First-principles data

Ba, (0001) surface slab, ~14 Å thick, outermost Ba replaced by Sr / r²SCAN / WF 2.46 eV
MgAgBi, (110) film, about 12 Å thick, with Hg for the outermost Ag / HSE / WF 4.25 eV
(010) Nb<sub>8</sub>Fe surface (Fmmm), thickness t = 4.8 Å / GGA-PBEsol / WF 3.94 eV
(11-20) TaVCrC<sub>2</sub> surface (R3m), thickness t = 8.9 Å / HSE (remark: doubtful) / WF 3.82 eV
(110) IrRh<sub>2</sub>Pt surface (P4/mmm), thickness t = 5.7 Å / r²SCAN / WF 5.25 eV
HfZrS2Te2, Bi substituting for Te (next to 2 Hf and 1 Zr) in a sheet, 8.33% Bi / GGA-PBEsol / WF 4.91 eV
Mn2Ga2Se5, sheet / DFT-LDA (remark: not the ground state) / WF 4.13 eV
(111) L12 TiIr<sub>3</sub> surface, thickness t = 6.6 Å / r²SCAN+rVV10 / WF 5.21 eV